| Crystal | Space group | Functional | Theoretical band gap [eV] |
|---|---|---|---|
| Pb4C3Ge | P-43m | DFT-LDA | 0.00 |